Calculated properties

With HSE, we obtain for Br6Cs2HgSn (R-3) a formation enthalpy of -1.26 eV/atom.

With r²SCAN+SOC, we obtain for PdSc2Zr (P4/mmm) a formation enthalpy of -0.45 eV/atom.

Calculations on InN2Sc3Ti2Zn2 (Fmmm) with BEEF-vdW yield a formation enthalpy of -0.64 eV/atom.

With MACE-MPA-0 (machine-learned potential), we obtain for Cu3Zr4 (I4/mmm) a formation enthalpy of -0.14 eV/atom.

With PET-MAD-S 1.6 (machine-learned potential), we obtain for AsS2Y3 (P-3m1) a formation enthalpy of -2.16 eV/atom.

With GGA-PBEsol, we obtain for Cd3HgSeTe3 (Cm) a formation enthalpy of -0.34 eV/atom.

Calculations on MgHg2Se3 (Cm) with DFT-LDA yield a formation enthalpy of -0.56 eV/atom.

Calculations on InGaS2 (P21/m) with HSE yield a formation enthalpy of -0.59 eV/atom.

With GGA-PBEsol, we obtain for Pd5Zn (P-62m) a formation enthalpy of -0.20 eV/atom.

With TM, we obtain for Ag3Ba2In4Li (P-4m2) (remark: doubtful: it includes the strain energy of another functional's geometry) a formation enthalpy of -0.25 eV/atom.

Calculations on Be4SiGe3P2Sb2As4 (P1) with r²SCAN yield a formation enthalpy of -0.16 eV/atom.

Calculations on Cs2I6U (Fm-3m) with rMS-RPBEl (remark: doubtful: it includes the strain energy of another functional's geometry) yield a formation enthalpy of -1.13 eV/atom.

Calculations on FGaMoO4 (P4/nmm) with GGA-PBEsol yield a formation enthalpy of -2.08 eV/atom.

Calculations on As3La4PPd2Pt2 (Imm2) with r²SCAN yield a formation enthalpy of -1.46 eV/atom.

Calculations on AlAu2 (Pnma) with HSE (remark: doubtful: it includes the strain energy of another functional's geometry) yield a formation enthalpy of -0.34 eV/atom. In the lab, AlAu2 (γ) shows a formation enthalpy of -104.7 kJ/mol, or -0.3617 eV/atom.

With PET-MAD-S 1.6 (machine-learned potential), we obtain for AgHfZn (P-6m2) a formation enthalpy of -0.14 eV/atom.